First-principles data

r²SCAN molecular dynamics gives the recoil ejection of HfF4 from the surface of rearranged form of bare monoclinic HfO2(001), then modified (O replaced by 2 F: 11.4 per nm²) (kick along the outward normal to the group HfF4 as a whole with ligands that it shared with its neighbours, which has 2 Hf-O, 1 Hf-F and 4 F-Hf bonds to the surface and whose Hf lies 1.22 Å below the highest atom, 1.06 nm² cell at 0 K) (remark: not checked against measurements; may be off, as the trajectory didn't conserve energy well) an outward kinetic energy left to the HfF4 once it has escaped (estimated after a recoil of 19.1 eV) of 0.99 eV.